Formula & Symmetry & Case & Functional & Remark & Result \\
\hline
hexagonal NiVC & P$\bar{6}$2m, no. 189 & - & LDA+SOC & - & calculated band gap 0.00 eV \\
hexagonal yttrium disilicide & - & +1.2% [0001]/[1$\bar{1}$00] shear strain & vdW-DF-cx & - & lowest optical phonon at the zone centre (negative if imaginary) 120.7 cm⁻¹ \\
Al4GaN4As & Imm2 & - & r2SCAN & - & energy of formation -0.99 eV/atom \\
tetragonal PtCo$_{4}$Sc$_{5}$ & P4/mmm, no. 123 & - & PBEsol+SOC & - & net moment 0.13 μB/atom \\
orthorhombic LaCaSi$_{2}$ & Pmc2$_{1}$, no. 26 & - & MACE-MPA-0 (machine-learned potential) & without LO-TO splitting & top optical phonon 283 cm-1 \\
rhombohedral GaPtMg$_{2}$O$_{6}$ & R3, no. 146 & - & LDA & - & volume 9.9 Å³/atom \\
Sc3HfAl2C2 & P3m1 & - & LDA & - & energy of formation -0.55 eV/atom \\
monoclinic ZnMgCd$_{2}$S$_{2}$Se$_{2}$ & Pm, no. 6 & - & r2SCAN & - & hole mass (harmonic mean over directions) 0.409 m_e; highest zone-centre vibration of the computed cell 332.5 cm⁻¹; energy of mixing from CdZnSSe and CdMgSSe in the Pm structure -10.30 meV/atom \\
hexagonal NaBrF$_{2}$ & P6$_{3}$/mmc, no. 194 & -1.5% [0001] uniaxial strain & PET-MAD-S 1.6 (machine-learned potential) & - & volume 18.1 Å³/atom \\
orthorhombic SnTiO$_{4}$ & Cmmm, no. 65 & - & HSE06 & - & calculated band gap 3.38 eV \\
cubic OsScNaH$_{6}$ & F$\bar{4}$3m, no. 216 & - & HSE06 & - & energy of formation -0.51 eV/atom \\
cubic tungsten dinitride & Fd$\bar{3}$m, no. 227 & ε$_{biax}$ = +3.6% in the (001) plane & PBEsol & - & energy relative to the unstrained cell 20.42 meV/atom; mean in-plane stress, positive in tension 3.620 GPa \\